According to HSE06, C_Si near the interface of 4H-SiC(11-20) capped with nitrided SiO2 (4H-SiC side of interface 1, 2.3 Å deep, C_3N_1 site) (remark: one site in one model; one charge is only metastable; this method missed its lab check) has a fixed-geometry -2 → -1 level above the valence-band edge of 4H-SiC of 2.47 eV, an ionic relaxation energy in charge state -1 after a vertical transition from charge state -2 of 0.89 eV and a ΔQ between the relaxed geometries of charge states -1 and -2 of 1.3 amu^½ Å.